DFT results

We ran ωB97X-D3(BJ) on the reactant adduct of the vapor-phase abstraction step GeCl$_{2}$ + SiCl$_{3}$ → GeCl + SiCl$_{4}$ (multiplicity = 2) and found that its ΔS(298 K, 1 bar) relative to separated reactants is -164.1 J/(mol K), its additional inter-reactant Ge–Si bond distance is 2.39 Å, its MBO of the extra Ge–Si bond between the two reactants is 0.86, its sum of Hirshfeld charges on the atoms of the first reactant is -0.03 e and its net spin population on the first reactant fragment is 0.81.

We ran r2SCAN meta-GGA on N on O's site in cubic Y2O3 in Ia-3 (net spin 2 μB at charge +3 and 1 μB at charge +2) (remark: it has rearranged away from the named sites; one charge is never the lowest (negative U); this method missed its lab check) and found that its (+2/+3) thermodynamic transition level above the valence band edge is 0.45 eV and its (+2/+3) thermodynamic transition level below the conduction band edge is 4.22 eV.

We ran ωB97M-V with measured sublimation enthalpies and rev-vdW-DF2's formation energy of the solid on Mo(N(CH$_{3}$)$_{2}$)4(g) + 2SiH$_{3}$CH$_{3}$(g) = MoSi$_{2}$(s) + 4CH$_{3}$NCH$_{2}$(g) + 5H$_{2}$(g) + 2CH$_{3}$(g) (remark: this method missed its lab check) and found that its ΔH(298 K) of reaction is 4.45 eV.

When Ni$_{i}$ in NbN (niobium nitride) in P$\bar{6}$m2 is calculated with PBEsol on r2SCAN geometries (remark: not checked against measurements), the E$_{sol}$(Ni) vs. bulk Ni is 5.76 eV.

When the gas-phase reaction Ru(C2H5)Cp(CO)2 + Si(NH2)(OSiH3)3 → Ru(NHSi(OSiH3)3)Cp(CO)2 + C2H6 (second reactant: a molecular model of an amino group on oxide; surface modeled: silicon oxynitride) is calculated with PW6B95-D3(BJ)//ωB97X-D3(BJ) (remark: not checked against measurements), the singlet TS enthalpy at 298 K with respect to the isolated reactants (step 3 of 3) is 21.3 kJ mol⁻¹.

We ran r2SCAN + T-matrix and Boltzmann transport on Ce$_{Ga}$ in alpha-GaN (net charge +1 per defect, number density 1 x 10^20/cm^3, scattering by free charge carriers excluded) (remark: this method missed its lab check on dopants that give free carriers; the defect's scattering is probably a little low) and found that its average rate of phonon scattering by defects at 1 THz from bond-stiffness changes alone is 0.42 ns⁻¹, its average rate of phonon scattering by defects at 1.5 THz from bond-stiffness changes alone is 2.6 ns⁻¹, its average rate of phonon scattering by defects at 2 THz from bond-stiffness changes alone is 12 ns⁻¹, its average rate of phonon scattering by defects at 3 THz from bond-stiffness changes alone is 220 ns⁻¹, its average rate of phonon scattering by defects at 4 THz from bond-stiffness changes alone is 72 ns⁻¹ and its average rate of phonon scattering by defects at 6 THz from bond-stiffness changes alone is 37 ns⁻¹.

We ran HSE06 on r2SCAN geometries on an O atom (bonded to 3 In; 3.97 Å from the defect) at interstitial H (charge -1; as a hydroxyl; nearest metals In at 2.6 Å, In at 2.7 Å, In at 2.8 Å, In at 2.8 Å and In at 2.9 Å) in In$_{2}$O$_{3}$ in the amorphous phase (remark: such values missed their lab check; a learned potential made the glass; metals trap two of the electrons, and in HSE06 such forms are almost never as stable as charge +1; includes a lasting rearrangement of the glass) and found that its ¹⁷O NMR quadrupolar coupling parameter C_Q is 4.81 MHz.

We ran r2SCAN meta-GGA on InSb (F-43m) at a substitutional Se doping level of 2.3×10²⁰ cm⁻³ (Sb-site dopant fraction x = 1.56%) (periodically repeated neutral impurity, at the pure host's r2SCAN+rVV10 lattice constants, SOC not included) (remark: the same calculation in HSE06 missed its lab check) and found that its calculated change in the gap between the host-like VBM and CBM on doping is -0.069 eV.

We ran DFT (PBEsol) on the band of the antisymmetric C-H stretch of CH3 bonded to Si (3 modes per cell) at the reacting site after the step SiMe2(NMe2)2 → SiMe2(NMe2)* + NMe2* on HfO$_{2}$($\bar{1}$11) (monoclinic, clean surface) (slab model with a cell area of 1.3 nm²) (remark: such values missed their lab check in r2SCAN+rVV10; the product may have lower forms) and found that its harmonic freq. (intensity-weighted avg.) is 3044 cm^-1.

We ran rev-vdW-DF2 on one iridium atom incorporated on the molybdenum sublattice of Mo$_{3}$Si at 2.4 Å below the silicon-terminated (110) face and found that its h_Ir above the clean-surface top atomic plane is -2.41 Å, its Ir offset from the lattice site is 0.06 Å, its shortest d(Ir–Si) is 2.47 Å, its shortest d(Ir–Mo) is 2.55 Å, its AIM atomic charge q_Ir is -1.14 e and its largest atomic displacement in the host lattice is 0.19 Å.

When Cu on La's site in hexagonal La2O3 in P-3m1 (charge -1, spin 1/2, about Cs symmetry, nucleus: O with 1 Cu at 2.05 Å and 3 La at 2.35 to 2.38 Å, 2.05 Å from the atom with the most spin) is calculated with PBEsol on HSE06 geometries, the isotropic hyperfine parameter a for ¹⁷O is -39.5 MHz, the ¹⁷O anisotropic hfi parameter (A∥ − a)/2 is -18.0 MHz, the ¹⁷O NQCC is -3.68 MHz and the site spin magnetisation (Voronoi-cell integration) is 0.117 electrons.

When the band of the Si-O stretch of OH bonded to Si (mixed with the motion of the slab's own bonds; 2 modes per cell) at the reacting site after the step O-H* + Si(nPr)Cl3 → O-SiCl3* + C3H8 on alpha-cristobalite SiO$_{2}$ (101) surface carrying 4.9 × 10¹⁴ single silanols/cm² (slab model with a cell area of 1.6 nm²) is calculated with DFT (PBEsol) (remark: such values missed their lab check in r2SCAN+rVV10; the product may have lower forms), the harmonic freq. (intensity-weighted avg.) is 955 cm^-1.

We ran HSE06 hybrid DFT on Rh on Ge's site in rutile GeO2 in P42/mnm (net spin 1 μB at charge 0 and 0 μB at charge -1) (remark: such values missed their lab check) and found that its reorganisation energy λ for q = 0, starting at the q = -1 equilibrium geometry is 0.73 eV, its mean number of phonons emitted (Huang–Rhys factor) on relaxing in charge state 0 from the charge -1 geometry is 9.2, its effective vibrational energy ħΩ of the charge 0 state along the 0/-1 configuration coordinate is 72 meV, its reorganisation energy λ for q = -1, starting at the q = 0 equilibrium geometry is 0.74 eV, its mean number of phonons emitted (Huang–Rhys factor) on relaxing in charge state -1 from the charge 0 geometry is 9.2 and its effective vibrational energy ħΩ of the charge -1 state along the 0/-1 configuration coordinate is 74 meV.

We ran r2SCAN + T-matrix and Boltzmann transport on C$_{Te}$ in sphalerite ZnTe (net charge -2 per defect, number density 1 x 10^20/cm^3, scattering by free charge carriers excluded) (remark: this method missed its lab check on dopants that give free carriers; the defect's scattering is probably a little low) and found that its phonon thermal conductivity degradation (T = 300 K) is 34 % and its defect contribution to the thermal resistivity at 300 K is 29 m K/kW.

We ran transition-state theory on PBEsol on one adsorbed Ti atom on an V(110) substrate (remark: the same calculation in r2SCAN+rVV10 missed its lab check on barriers; only a scale, as the barrier is under 3 kT) and found that its adatom hop rate per path along the easy diffusion direction at 250 °C is 3.6e+11 s⁻¹ and its adatom hop rate per path along the easy diffusion direction at 400 °C is 6.1e+11 s⁻¹.

When AlH(CH$_{3}$)$_{2}$ adsorbed on an Al/Ni-terminated NiAl(110) slab already carrying 3.0 Me-amd per nm² (1.64 nm² cell, Me-amd: N,N'-dimethylacetamidinate) is calculated with r2SCAN+rVV10//rev-vdW-DF2 (remark: the same calculation in rev-vdW-DF2 missed its lab check on clean surfaces; the clean surface's cell may differ in width), the adsorption energy relative to that on the clean surface (positive = destabilized) is 0.66 eV.

We ran HSE06 on r2SCAN geometries on GaAs (F-43m) with Al on 3.12% of the Ga sites (6.9×10²⁰ cm⁻³) (periodic array of neutral dopants, at the undoped r2SCAN lattice, no spin-orbit coupling) (remark: not checked against measurements) and found that its L-valley energy relative to the conduction band minimum in the undoped host is 0.411 eV and its doping-induced shift of the L valley relative to the conduction band edge is -0.011 eV.

When F interstitial in low-density amorphous InGaZnO$_{4}$ (5.24 g/cm³) (average over sites) is calculated with r2SCAN + transition-state theory (remark: a learned potential made the glass; not checked against measurements; a lower hop is often missed; one hop doesn't show how mobile it is), the log10 of the F jump frequency per second via the lowest-barrier path, q = -1, at 100 °C is 0.3, the log10 of the F jump frequency per second via the lowest-barrier path, q = -1, at 250 °C is 3.8 and the log10 of the F jump frequency per second via the lowest-barrier path, q = -1, at 400 °C is 5.8.

We ran r2SCAN+rVV10 on one Ta adatom at the A step of Pd(111), the step with a square microfacet (remark: this method missed its lab check on metal adatoms; the adatom is metastable, as it's lower once it enters or rearranges the surface; the slab's magnetism may be an artefact) and found that its step-foot adsorption energy, E$_{ads}$ = E(slab+atom) − E(slab) − E(atom) is -9.028 eV.

When Hf on Al's site next to Ti on Al's site in wurtzite AlN in P63mc (charge -1, spin 3/2, about C1 symmetry, nucleus: Al with 4 N at 1.80 to 1.91 Å, 3.2 Å from the atom with the most spin) is calculated with PBEsol on HSE06 geometries (remark: the ground state is unsure), the ²⁷Al nuclear quadrupole coupling constant (NQCC) is 4.20 MHz and the site spin magnetisation (Voronoi-cell integration) is 0.017 electrons.

When a bilayer of PtSSe (Se-Pt-S from the bottom) on HfS2 in AbC AbC stacking (sites lettered from the bottom, anions in capitals, strained to a common lattice) is calculated with rev-vdW-DF2 with spin-orbit coupling (remark: not checked against measurements), the VB maximum position w.r.t. the vacuum above the slab (at 0.41 of the Γ→K segment) is -6.437 eV, the layer 1 contribution to the VBM (layers counted from the bottom) is 1 %, the layer 2 contribution to the VBM (layers counted from the bottom) is 99 %, the energy of the conduction band bottom at M with the top-side vacuum level set to zero is -6.060 eV, the fraction of the CBM state localized on layer 1 from the bottom is 99 % and the fraction of the CBM state localized on layer 2 from the bottom is 1 %.

When an O atom (bonded to 1 In and 2 Ga at 1.89 to 2.12 Å) in amorphous In-Ga oxide (In:Ga = 2:1) (defect-free, quenched sample 3) is calculated with r2SCAN meta-GGA (remark: such values missed their lab check; a learned potential made the glass), the ¹⁷O NMR quadrupolar coupling parameter C_Q is 5.41 MHz and the EFG tensor asymmetry is 0.34.

When a surface Ta atom (bonded to 5 N, and to N of the adsorbate; 0.3 Å below the adsorbate-free surface's top heavy atom; Ta-N 2.21 to 2.48 Å, Ta-adsorbate N 1.99 Å; one of 2 alike) beside reacted W(NtBu)2(NMe2)2 (split into C10H24N3W (on N and Ta) and C2H6N (on Ta)) on distorted, bare (100) slab of cubic TaN (coverage = 0.65/nm2) is calculated with r2SCAN ΔSCF on r2SCAN+rVV10 geometries (remark: its lab check passed, but had no case like this; the thin slab distorts; the surface is metastable, as it has a lower form; the slab is probably too thin, so it may be 0.4 eV off; other products may be lower), the binding energy offset of the tantalum 4f7/2 photoemission peak from the substrate's own peak is 0.13 eV, the Ta 4f7/2 CLS in the initial-state approximation, relative to the substrate peak is -0.29 eV and the final-state term of ΔE$_{B}$(Ta 4f7/2) relative to the substrate peak is 0.42 eV.

We ran ωB97M-V/SMD//B3LYP-D4 on the fourth transition state in the aqueous cleavage of the Si-N bond of Si(OH)3-NHSiH3 (a cluster model of silicon nitride) by water (4 further explicit waters, in pure water, associative path; at this point: Si-N breaks) and found that its Wiberg bond order between the central Si and the leaving N is 0.22, its q$_{IAO}$(central Si) is 1.88 e and its IAO charge q(N) of the leaving atom is -0.96 e.

When the Si$_{In}$-O$_{P}$ complex in cubic InP in F$\bar{4}$3m (charge 0, Cs symmetry, local vibrational mode: the 6th highest of 8, in a phonon gap) is calculated with r2SCAN meta-GGA, the fraction of the mode's kinetic energy on a P atom 2.40 Å from the defect's Si atom is 0.34, the proportion of the vibrational mode's kinetic energy localised on the oxygen of the defect is 0.23, the fraction of the mode's kinetic energy on a P atom 2.30 Å from the defect's Si atom (larger fraction of 2 such atoms) is 0.11, the squared amplitude of the normalised mass-weighted eigenvector on a P atom 2.30 Å from the defect Si, smaller of 2 such values is 0.09, the proportion of the vibrational mode's kinetic energy localised on the silicon of the defect is 0.09 and the displacement angle θ relative to ⟨100⟩ (defect O) is 23 °.

When interstitial F at the Ga core of the Lomer edge dislocation in GaAs (gallium arsenide) in F$\bar{4}$3m (Burgers vector 1/2⟨110⟩, line along ⟨110⟩, glide plane (001), core structure: 5/7 ring, one defect per 16.0 Å of line) is calculated with r2SCAN meta-GGA (remark: this method missed its lab check in Si; the clean dislocation would itself be charged; includes the potential of a charged line, which depends on the cell; the crystal between the cell's cores is strongly sheared), the binding energy to the dislocation, positive if they attract, Fermi level 47% of the way up the gap, charge +1 at the core and -1 in the bulk is 1.80 eV.

We ran r2SCAN+rVV10 on Sr/Si co-doped zinc-blende GaN (4.17% Sr and 4.17% Si, as fractions of cation sites) (0 GPa, Ga$_{44}$Sr$_{2}$Si$_{2}$N$_{48}$ quasirandom supercell, single configuration) and found that its effective number of nearest neighbors of Ga is 4.0, its average bond length of Ga is 1.948 Å, its effective number of nearest neighbors of Si is 4.0, its average bond length of Si is 1.779 Å, its effective number of nearest neighbors of Sr is 4.0 and its average bond length of Sr is 2.324 Å.

We ran transition-state theory on HSE06-D3(BJ)//r2SCAN+rVV10 on the reaction PH3(g) + Cl* → PH2* + HCl(g) (exchange with a surface group; the two bonds swap partners) at a surface Sn atom next to Ge on chlorine-terminated Ge(001)-2×1 surface (2.56 nm² simulation cell) (remark: not checked against measurements) and found that its log10 of the reaction rate per free site in s⁻¹ from the gas at 1 Torr and 300 °C is -1.4, its log10 of the reaction rate per free site in s⁻¹ from the gas at 1 Torr and 400 °C is -0.9, its log10 of the reaction rate per free site in s⁻¹ from the gas at 1 Torr and 500 °C is -0.4, its log10 of the rate coefficient in s⁻¹ for crossing the barrier out of the adsorbed state at 300 °C is 7.1, its log10 of the rate coefficient in s⁻¹ for crossing the barrier out of the adsorbed state at 400 °C is 7.9 and its log10 of the rate coefficient in s⁻¹ for crossing the barrier out of the adsorbed state at 500 °C is 8.5.

We ran HSE06 on r2SCAN geometries on an O atom (bonded to 2 Ga and 2 Zn; 2.81 Å from the defect) at interstitial H (charge -1; as a hydroxyl; nearest metals Zn at 2.3 Å, Ga at 2.4 Å, Zn at 2.9 Å, Ga at 2.9 Å and Ga at 3.1 Å) in amorphous gallium zinc oxide with an atomic Ga:Zn ratio of 2:1 (remark: such values missed their lab check; a learned potential made the glass; metals trap two of the electrons; includes a lasting rearrangement of the glass) and found that its ¹⁷O NMR quadrupolar coupling parameter C_Q is 2.35 MHz.

We ran harmonic transition-state theory on r2SCAN+rVV10//rev-vdW-DF2 on dissociation of adsorbed SiH$_{3}$Cl into adsorbed SiH$_{3}$ and adsorbed Cl on Ni-terminated δ-Ni$_{2}$Si(100), axes ordered b < a < c, at a CO precoverage of 5.7 nm⁻² (periodic surface cell of 1.05 square nanometres) (remark: the same calculation in rev-vdW-DF2 missed its lab check on clean surfaces' barriers; the layer rearranges into a higher form than its reference, and a lower one may exist; it may split as it lands; the barrier may be too high, as the path starts above the reactants' lowest state; no saddle was found on the path) and found that its log10 k$_{f}$(200 °C) in s⁻¹ is 3.2, its log10 k$_{f}$(300 °C) in s⁻¹ is 5.1 and its log10 k$_{f}$(400 °C) in s⁻¹ is 6.4.

When Zn2SnO4 (P4122) with W on 25% of the Sn sites (3.1×10²¹ cm⁻³) (periodic array of neutral dopants, at the undoped r2SCAN lattice, no spin-orbit coupling) is calculated with r2SCAN meta-GGA (remark: not checked against measurements; dopant states pin the Fermi level, so the carrier count is an estimate), the E$_{V}$(doped) − E$_{V}$(undoped) with the host cores aligned is -0.046 eV, the spectral weight P$_{Km}$(k) of the valence band edge state is 96 %, the W-projected weight of the valence-band edge is 0.4 %, the VBM spin splitting (minority − majority) is 0.025 eV, the shift of the conduction band minimum on doping, referenced to the host atomic cores is 0.203 eV and the CBM spectral weight is 75 %.

When the reaction cyclo[C(CHCH)CHCHCHCH]* → CHCHCHCHCCHCH* on Rh(100) is calculated with r2SCAN+rVV10//rev-vdW-DF2 (remark: the same calculation in rev-vdW-DF2 missed its lab check), the forward barrier E$_{a}$,fwd, referenced to the adsorbed reactant is 1.04 eV.